First-principles data

Compound & System & Method & Result \\
\hline
hydrogen-terminated silicon (110) surface with one H atom on each topmost Si & reaction AsH3 → AsH2* + H* (opening one of the surface's Si-Si bonds), 1.25 nm² supercell & r²SCAN+rVV10 & As–Si separation at the saddle point for the bond that forms 2.36 angstrom; H–Si separation at the saddle point for the bond that forms 2.29 angstrom; d$_{TS}$(As–H) of the bond cleaved in the reaction 1.54 angstrom; transition-state distance of the cleaved Si-Si bond 3.74 angstrom; lower bound on the magnitude of the imaginary vibrational frequency at the transition state 418 1/cm \\
clean (001) surface of germanium with 2×1 periodicity & reaction AsH3(g) → AsH2* + H* (dissociative adsorption; AsH2 goes to the Si atom and H to the Ge atom) at the two atoms of one dimer (bare Ge and bare Si), 2.56 nm² surface cell & r²SCAN+rVV10 & TS distance between the As and Si atoms that become bonded 2.39 angstrom; TS distance between the H and Ge atoms that become bonded 2.06 angstrom; TS bond length of the As–H bond that is cleaved 1.68 angstrom; lower bound on the imaginary vibrational wavenumber of the transition state 830 1/cm \\